{"compound": "reaction Rh(CH2CHCHCH2)(Cp)* → Rh(CH2CHCHCH)(Cp)* + H* on Rh(100)", "method": "rev-vdW-DF2", "remark": "this method missed its lab check; an adsorbate's ring lies on the surface, and has nearly left its metal; it probably has a faster way to split", "activation energy (E_a) relative to the adsorbed reactant state [eV]": 0.69}
{"compound": "dissociation of adsorbed MoOF₄ into adsorbed MoF₄ and O on CO-precovered Mo(110) (10.7 CO per nm²)", "system": "surface cell area 1.12 nm²", "method": "rev-vdW-DF2", "remark": "this method missed its lab check on clean surfaces' barriers; a ligand has nearly left the adsorbed molecule; the barrier may be far too high, as the path may not begin at the reactant's lowest pose; the saddle has no imaginary mode on a rigid slab", "activation energy (E_a) relative to the adsorbed reactant state [eV]": 0.64}